First-principles data

Formula & System & Method & Remark & Result \\
\hline
(2×1) oxygen-covered Mo(110) surface (½ ML in threefold sites) & reaction MoCl5 → MoCl4* + Cl* at a full inhibitor layer of butanethiol (bound by BuSH → C4H9S* + ½ H2; 5.0 per nm²), less one molecule per cell,, 1.82 nm² supercell, gas pressure 10 Pa & transition-state theory on rev-vdW-DF2//r2SCAN+rVV10 & not checked against measurements; a product has no bond to the surface, and might desorb; an unconfirmed saddle; each molecule is taken to wait as the bound ion; the reference layer relaxed to a lower form; with estimated vibrations & base-10 logarithm of the reverse rate coefficient in s⁻¹ at 400 °C 11.0 \\
W(110), with half a layer of O in threefold hollows (2×1) & reaction Hf(NMe2)4 → C8H23HfN4* + H* (by C-H scission, on the surface's metal atoms; Hf(NMe2)4 = tetrakis(dimethylamido)hafnium) at a full inhibitor layer of aniline (bound by aniline → C6H6N* + ½ H2; 3.5 per nm²), less one molecule per cell,, 1.70 nm² cell, gas at 10 Pa & transition-state theory on optB88-vdW//r2SCAN+rVV10 & not checked against measurements; a product has no bond to the surface, and might desorb; with estimated vibrations & base-10 logarithm of the reverse rate coefficient in s⁻¹ at 250 °C 11.3 \\
bare (10-10) face of ruthenium & reaction Hf(NMe2)4 → C8H23HfN4* + H* (by C-H scission; Hf(NMe2)4 = tetrakis(dimethylamido)hafnium) at a full inhibitor layer of (dimethylamino)trimethylsilane (bound by SiMe3(NMe2) → SiC5H14N* + ½ H2; 2.2 per nm²), 0.92 nm² supercell, gas pressure 10 Pa & transition-state theory on optB88-vdW//r2SCAN+rVV10 & not checked against measurements; its electronic state is in doubt; r2SCAN+rVV10's magnetism here may be an artefact; with estimated vibrations & base-10 logarithm of the reverse rate coefficient in s⁻¹ at 250 °C 9.8; log10 of the fraction of impinging molecules that react at 250 °C -6.3 \\
clean (100) surface of TiN & reaction MoO2Cl2 → MoO2Cl* + Cl* at a full inhibitor layer of benzaldehyde (bound by benzaldehyde → benzaldehyde*; 2.2 per nm²), 1.78 nm² supercell, gas pressure 10 Pa & transition-state theory on optB88-vdW//r2SCAN+rVV10 & not checked against measurements; from a constrained structure, not a true saddle; its electronic state is in doubt; other bonds change too; the inhibitors move aside, over an unknown barrier; with estimated vibrations & base-10 logarithm of the reverse rate coefficient in s⁻¹ at 400 °C 6.3 \\
amorphous Al2O3 with 7.2 OH per nm² & reaction O-H* + MoCl5 → O-MoCl4* + HCl at a full inhibitor layer of acetylacetone (enol) (bound by Hacac + OH* → C5H7O2* + H2O; 3.6 per nm²), less one molecule per cell,, 1.11 nm² cell, gas at 10 Pa & transition-state theory on optB88-vdW//r2SCAN+rVV10 & not checked against measurements; a product has no bond to the surface, and might desorb; a surface atom is drawn up, over an unknown barrier; from a constrained structure, not a true saddle; one patch of a glass that a learned potential made; the slab has a lower form; the top may be a constrained point on the way into the layer; with estimated vibrations & base-10 logarithm of the reverse rate coefficient in s⁻¹ at 400 °C 2.7 \\
bare Cu(100) & reaction Ru(EtCp)2 → C14H17Ru* + H* (by C-H scission; Ru(EtCp)2 = bis(ethylcyclopentadienyl)ruthenium) at a full inhibitor layer of (dimethylamino)trimethylsilane (bound by SiMe3(NMe2) → SiC5H14N* + ½ H2; 2.0 per nm²), less one molecule per cell,, 1.01 nm² cell, gas at 10 Pa & transition-state theory on optB88-vdW//r2SCAN+rVV10 & not checked against measurements; with estimated vibrations & base-10 logarithm of the reverse rate coefficient in s⁻¹ at 250 °C 6.8; log10 of the fraction of impinging molecules that react at 250 °C -4.5 \\
amorphous HfO2 with 6.7×10¹⁴ OH/cm² & reaction Hf(NMe2)4 → HfC8H24N4(H)* (in which the surface's O-H bond parts, with what it took from the surface in brackets; Hf(NMe2)4 = tetrakis(dimethylamido)hafnium) at a full inhibitor layer of butyl(dimethylamino)dimethylsilane (bound by SiMe2(nBu)(NMe2) + H* → SiC6H15* + C2H7N; 2.5 per nm²), 1.19 nm² supercell, gas pressure 10 Pa & transition-state theory on r2SCAN+rVV10 & not checked against measurements; a product has no bond to the surface, and might desorb; one patch of a glass that a learned potential made; with estimated vibrations & base-10 logarithm of the reverse rate coefficient in s⁻¹ at 250 °C 10.0 \\
Si0.5Ge0.5(100) with Si–Ge dimers each carrying OH on the Si and H on the Ge, the OH alternating sides along the row & reaction OH* + aniline → NHPh* + H2O, 1.22 nm² supercell, gas pressure 10 Pa & transition-state theory on optB88-vdW//r2SCAN+rVV10 & r2SCAN+rVV10 missed its lab check on sticking probabilities; a higher saddle may lie on the way; one random arrangement of the alloy & base-10 logarithm of the reverse rate coefficient in s⁻¹ at 250 °C 0.6 \\
NH2/NH-terminated amorphous Si3N4 (4.3 NH2/nm², 4.3 NH/nm²) & reaction [C2H5S2]* + Ru(tmm)(CO)3 → [C2H5S2]Ru(tmm)(CO)2* + CO (Ru(tmm)(CO)3 = tricarbonyl(trimethylenemethane)ruthenium) at a full inhibitor layer of 1,2-ethanedithiol (bound by ethanedithiol + NH2* → C2H5S2* + NH3; 3.4 per nm²), 1.16 nm² supercell, gas pressure 10 Pa & transition-state theory on optB88-vdW//r2SCAN+rVV10 & not checked against measurements; an unconfirmed saddle; its edge-sharing tetrahedra may be unusually reactive; one patch of a glass that a learned potential made; the reference layer relaxed to a lower form; the slab has a lower form; with estimated vibrations & base-10 logarithm of the reverse rate coefficient in s⁻¹ at 250 °C 3.7; log10 of the fraction of impinging molecules that react at 250 °C -13.6 \\
bare TiSi2 (C54) (001) & reaction Hf(MeCp)2Me2 → Hf(MeCp)2Me* + Me* (Hf(MeCp)2Me2 = dimethylbis(methylcyclopentadienyl)hafnium), 1.57 nm² supercell, gas pressure 10 Pa & transition-state theory on rev-vdW-DF2//r2SCAN+rVV10 & this method missed its lab check on sticking probabilities; its electronic state is in doubt; other bonds change too; the saddle may be that of another motion; the slab has a lower form & base-10 logarithm of the reverse rate coefficient in s⁻¹ at 250 °C 4.4 \\
clean distorted cubic-phase TaN(100) & reaction Ta(NMe2)5 → Ta(NMe2)4* + NMe2* (Ta(NMe2)5 = pentakis(dimethylamido)tantalum), 1.54 nm² supercell, gas pressure 10 Pa & transition-state theory on rev-vdW-DF2//r2SCAN+rVV10 & this method missed its lab check on sticking probabilities; a higher saddle may lie on the way; a structure isn't fully relaxed; its electronic state is in doubt; the ideal slab's distortion is peculiar to this cell; the saddle covers only part of the step; the saddle may be that of another motion & base-10 logarithm of the reverse rate coefficient in s⁻¹ at 250 °C -9.7; log10 of the fraction of impinging molecules that react at 250 °C 0.0 \\
bare (0001) face of cobalt & reaction RuCp2 → C10H9Ru* + H* (by C-H scission; RuCp2 = bis(cyclopentadienyl)ruthenium), 0.84 nm² supercell, gas pressure 10 Pa & transition-state theory on rev-vdW-DF2//r2SCAN+rVV10 & this method missed its lab check on sticking probabilities; a higher saddle may lie on the way; with estimated vibrations & base-10 logarithm of the reverse rate coefficient in s⁻¹ at 250 °C 6.0; log10 of the fraction of impinging molecules that react at 250 °C 0.0 \\
hexagonal La2O3(0001) surface with a hydroxyl density of 10.0 OH/nm² & reaction [C6H6N]* + HfCl4 → Cl* + [C6H6N]HfCl3 at a full inhibitor layer of aniline (bound by aniline + OH* → C6H6N* + H2O; 3.3 per nm²), 1.20 nm² supercell, gas pressure 10 Pa & transition-state theory on HSE06-D3(BJ)//r2SCAN+rVV10 & not checked against measurements; from a constrained structure, not a true saddle; in the adsorbed product the ligand only bridges to the surface; other bonds change too; the constraint may raise the top; the products lie above the transition state; the slab has a lower form; the surface has many forms, and lower ones may exist; with estimated vibrations & base-10 logarithm of the reverse rate coefficient in s⁻¹ at 250 °C 4.4 \\
wurtzite-structure (B4) CoO(0001) with 5.7 bridging OH per nm², standing in for the native oxide of cobalt & reaction [C2H5O]* + Hf(NMe2)4 → NMe2* + [C2H5O]Hf(NMe2)3 (Hf(NMe2)4 = tetrakis(dimethylamido)hafnium) at a full inhibitor layer of ethanol (bound by EtOH + OH* → C2H5O* + H2O; 5.7 per nm²), 1.40 nm² supercell, gas pressure 10 Pa & transition-state theory on HSE06-D3(BJ)//r2SCAN+rVV10 & not checked against measurements; an unconfirmed saddle; other bonds change too; with estimated vibrations & base-10 logarithm of the reverse rate coefficient in s⁻¹ at 250 °C -2.8 \\
Si(100)-(2×1), with one H on each dimer atom, carrying the product of MoOCl4 → MoOCl3* + Cl* (opening one of the surface's Si-Si bonds) & reaction MoCl3(μ-O)* + H2 → MoHCl2(μ-O)* + HCl, 1.18 nm² cell, gas at 10 Pa & transition-state theory on r2SCAN+rVV10 & not checked against measurements; a lower path may exist; other bonds change too; the precursor's own reaction is doubtful & base-10 logarithm of the reverse rate coefficient in s⁻¹ at 250 °C 9.3 \\
amorphous SiO2 with 4.1×10¹⁴ OH/cm² & reaction [C8H17O3P]H* + MoO2Cl2 → [C8H17O3P]MoO2Cl* + HCl at a full inhibitor layer of octylphosphonic acid (bound by OctPO3H2 + OH* → PC8H18O3* + H2O; 4.1 per nm²), 1.45 nm² supercell, gas pressure 10 Pa & transition-state theory on r2SCAN+rVV10 & not checked against measurements; a chelated product may be lower; an unconfirmed saddle; one patch of a glass that a learned potential made; the slab has a lower form; with estimated vibrations & base-10 logarithm of the reverse rate coefficient in s⁻¹ at 400 °C 11.6 \\